DFT results

Y4N2STe2 (C2/m) (+1.6% uniaxial strain along [001]) was studied in r2SCAN, where its computed bandgap energy equals 1.2 eV.

HfZrS$_{3}$Te (P3m1) was studied in r²SCAN+rVV10, where its lattice parameter along the a axis equals 3.726 Å, its lattice parameter c equals 12.24 Å, its density equals 5.565 g cm⁻³ and its mean nearest-neighbour distance equals 2.609 Å.

Within SevenNet-0 (machine-learned potential), Mo$_{2}$ZnC (R$\bar{3}$m) (remark: without LO-TO splitting) is found to have a highest-frequency Γ mode without LO–TO splitting of 609 1/cm.

SbInF$_{6}$ (R$\bar{3}$) was studied in PBEsol (remark: doubtful: it relaxed to a cell whose proportions differ from the given one's by over 8%), where its lowest zone-centre optic mode frequency (negative when imaginary) equals 73.36 1/cm.

Within r2SCAN, MgLa2FeSe6 (R-3) (remark: doubtful) is found to have a formation energy per atom of -1.4 eV atom⁻¹.

ZrPt$_{2}$S$_{2}$Se$_{4}$ (P3m1) was studied in rev-vdW-DF2, where its average volume per atom equals 22 Å³/atom.

Ni7Zn3 (C2/m) (spins alternating (010) planes) was studied in r2SCAN, where its net magnetic moment μ equals 0.0 Bohr magnetons per atom.

TiPtS$_{4}$ (P$\bar{3}$m1) was studied in r²SCAN+D3(BJ), where its formation energy per atom equals -1.0 eV atom⁻¹.

Within PBEsol, Ru$_{4}$CoPtAl$_{6}$ (P4/mmm) ((001) biaxial strain, ε = -0.5%) is found to have an electronic density of states near the Fermi level (within about 0.4 eV) of 0.597 states/eV per atom, an E(ε) − E(0) of 0.719 meV/atom and a mean biaxial stress (tension positive) of -1.774 GPa.

Y$_{3}$Fe$_{2}$Co$_{6}$Ni (R$\bar{3}$m) was studied in PBEsol+DMFT, where its long-time d-shell moment in the paramagnet (maximum over sites) equals 1.801 Bohr magnetons, its highest instantaneous on-site magnetic moment of the d electrons equals 2.353 Bohr magnetons and its mass enhancement m*/m equals 2.890.

Pd$_{7}$Ge$_{2}$Si$_{2}$ (P3m1) was studied in PBEsol, where its average volume per atom equals 15 Å³/atom.

Within r2SCAN, Cd$_{2}$Zn$_{3}$S$_{4}$Te (R3m) is found to have an average volume per atom of 23 Å³/atom.

Within SevenNet-0+D3(BJ) (machine-learned potential), GeZrF6 (Cmme) (remark: without LO-TO splitting) is found to have a highest-frequency Γ mode without LO–TO splitting of 448 1/cm.

Within HSE03, TiRh3 (Pm-3m) is found to have a computed bandgap energy of 0.0 eV. Experimentally, it has a band gap of 0 eV (a metal, no gap).

YSbSe3 (Cc) was studied in PBEsol, where its density equals 5.869 g cm⁻³, its mean nearest-neighbour distance equals 2.693 Å, its lattice parameter along the a axis equals 10.47 Å, its lattice parameter b equals 7.150 Å, its lattice parameter c equals 7.218 Å and its conventional unit cell angle β equals 110.4 deg.

Pd$_{5}$Li$_{2}$Sb (I4/mmm) (at the lattice parameters of Pd$_{5}$Cu$_{2}$Sb) was studied in HSE06, where its electronic density of states near the Fermi level (within about 0.2 eV) equals 0.287 states/eV per atom.

MoCo (R$\bar{3}$m) was studied in LDA (remark: not the ground state), where its net magnetic moment μ equals 0.0 Bohr magnetons per atom.

Within PBEsol, Cs$_{2}$Mg$_{2}$Zn$_{6}$As$_{3}$P$_{3}$ (Fmm2) (Fmm2 ordered phase, 57% dissimilar pairs) (remark: doubtful: the gap is so narrow that the bands may be inverted) is found to have an average electron effective mass of 0.20 m0.

SnReS2Se2 (P-3m1) was studied in rev-vdW-DF2, where its density equals 6.740 g cm⁻³, its mean nearest-neighbour distance equals 2.563 Å, its lattice parameter along the a axis equals 3.610 Å, its lattice parameter c equals 11.50 Å and its average nearest-neighbor distance at the 6-coordinate Re site equals 2.548 Å.

Within rev-vdW-DF2, TiMo$_{2}$NbTe$_{8}$ (Pmm2) is found to have an electronic density of states near the Fermi level (within about 0.4 eV) of 0.692 states/eV per atom.

Within r2SCAN, Co$_{3}$Al$_{2}$ (R$\bar{3}$m) (uniaxial [0001] strain of +0.8%) is found to have an electronic density of states near the Fermi level (within about 0.2 eV) of 0.596 states/eV per atom, a degree of spin polarisation around E$_{F}$ of -36.90 %, a maximum site-projected spin moment of 1.272 Bohr magnetons, an E(ε) − E(0) of 0.705 meV/atom and a uniaxial normal stress (compression negative) of 2.209 GPa.

Within HSE12s, FeCo2PtN (P4/mmm) is found to have a net magnetic moment μ of 1.5 Bohr magnetons per atom.

thortveitite-type In$_{2}$Si$_{2}$O$_{7}$ (uniaxial [001] strain of +2%) was studied in HSE06@PBE, where its computed bandgap energy equals 4.6 eV.

Within PBEsol, Mn2Ag2AsS6 (C2/m) (C2/m order with 56% unlike pairs) is found to have an average volume per atom of 19 Å³/atom.

Zr$_{2}$O (P$\bar{3}$m1) was studied in r2SCAN, where its bulk modulus equals 172 GPa.

Within vdW-DF-C09, BaCdBiF (P4/nmm) is found to have an average volume per atom of 26 Å³/atom.

Within r2SCAN, Al4N3As (Cm) is found to have an average volume per atom of 13 Å³/atom.

Pd$_{2}$Co$_{3}$In$_{2}$ (C2/m) was studied in PBEsol, where its average nearest-neighbor distance at the 12-coordinate Co site equals 2.742 Å.

Within r2SCAN, lithium aluminum selenide (No. 160) is found to have an average volume per atom of 23 Å³/atom.

Within HSE06, BaCa5ZrO8 (Immm) (on the lattice of BaSr5ZrO8) is found to have a computed smallest direct gap of 4.663 eV.

RuPd$_{3}$Ge$_{4}$ (Pm) was studied in r2SCAN, where its average nearest-neighbor distance at the 10-coordinate Ru site equals 2.717 Å.

Ca$_{3}$Y (Cmmm) (pressurized to 2 GPa) was studied in PBEsol, where its average volume per atom equals 34 Å³/atom.